Calculated properties

Formula & Space group & Functional & Result \\
\hline
Ti5In & P-62m & DFT (r2SCAN) & average Bader charge of Ti 0.28 e; average Bader charge of In -1.41 e \\
Rh3PdSn2 & Pmc21 & DFT (r2SCAN) & plasma frequency ω_p 2.80 eV; Fermi velocity v_F (rms) 3.20 ×10⁵ m/s; bulk resistivity × electron mean free path 22.0 ×10⁻¹⁶ Ω m²; lowest plasma frequency ω_p 2.47 eV; maximum Drude plasma frequency 3.37 eV; product of resistivity and electron mean free path along the most favourable axis 15.8 ×10⁻¹⁶ Ω m² \\
Sc2Co2Zn & C2/c & DFT (r2SCAN) & shear modulus G 35.1 GPa; E-modulus 94.3 GPa; Poisson's ratio σ 0.34; crystal density 5.78 g/cm^3; bulk modulus B 101 GPa; A^U 0.37 \\
HoTm5N6 & C2/m & r2SCAN shifted to the HSE06 gap & refractive index extrapolated to infinite wavelength 2.93; high-frequency relative permittivity 8.56; optical constant n at 589 nm 3.05; Δn(λ → ∞) 0.000; birefringence Δn at 589 nm 0.007; direct absorption edge (α = 1 μm⁻¹) 1.53 eV \\
RbUTaS6 & P312 & r2SCAN+SOC & energy separation of the spin-split valence bands 130 meV; SOC-induced conduction-band spin splitting 15 meV; CB spin-splitting coefficient α 0.06 eV Å \\
CaTi2WO8 & C2/m & r2SCAN+SOC & energy separation of the spin-split valence bands 0.00 meV; linear-in-k valence-band spin-splitting parameter 0.00 eV Å; SOC-induced conduction-band spin splitting 0.00 meV; CB spin-splitting coefficient α 0.00 eV Å \\
CmIr3P & I4mm & DFT (r2SCAN) & Cm magnetic moment 6.72 Bohr magnetons \\
YRhPt2 & P4/mmm & DFT (r2SCAN) & Y-site V_zz -1.22 ×10²¹ V/m²; Y-site field-gradient asymmetry parameter 0.00; Rh-site V_zz -3.64 ×10²¹ V/m²; Rh-site field-gradient asymmetry parameter 0.00 \\
Ca7CoN6 & Pbcn & DFT (r2SCAN) & average Bader charge of Ca 1.40 e; average Bader charge of Co 1.17 e; average Bader charge of N -1.83 e \\
Y2NiGa12 & P4/nbm & DFT (r2SCAN) & volume per atom 18 Å^3/atom \\
ordered CaMg0.5Zn1.5Au2 & P-4m2 & DFT (r2SCAN) & C11 74.2 GPa; C12 63.3 GPa; C13 74.5 GPa; C33 108 GPa; C44 18.4 GPa; C66 19.5 GPa \\
CsK3Te2 & Pmc21 & r2SCAN+rVV10 & mean Bader basin volume V_Bader of Cs 42.6 Å^3; mean Bader basin volume V_Bader of K 25.3 Å^3; mean Bader basin volume V_Bader of Te 68.3 Å^3 \\